Calculated properties

the product complex of the gas-phase ligand exchange PtH(CH3)(cod) + BH3 → PtH2(cod) + BH2CH3, singlet; cod: 1,5-cyclooctadiene
functional: PW6B95-D3(BJ)//ωB97X-D3(BJ)
remark: not checked against measurements
enthalpy at 298 K with respect to the infinitely separated reactants: -146.1 kJ/mol

reactant complex of the gas-phase abstraction Sc(MeCp)3 + CH3 → Sc(cyclo[C(CH2)CHCHCHCH])(MeCp)2 + CH4, doublet
functional: PW6B95-D3(BJ)//ωB97X-D3(BJ)
remark: not checked against measurements
enthalpy at 298 K with respect to the infinitely separated reactants: -5.0 kJ/mol

the reactant complex of the gas-phase ligand exchange GeH2Cl2 + AlH3 → GeH3Cl + AlH2Cl, singlet
functional: r2SCAN-D4//ωB97X-D3(BJ)
remark: not checked against measurements
enthalpy at 298 K with respect to the infinitely separated reactants: -46.1 kJ/mol

the reactant complex of the gas-phase abstraction Hf(CH3O)4 + NH2 → Hf(CH3O)3(HCHO) + NH3, doublet
functional: r2SCAN-D4//ωB97X-D3(BJ)
remark: not checked against measurements
enthalpy at 298 K with respect to the infinitely separated reactants: -49.9 kJ/mol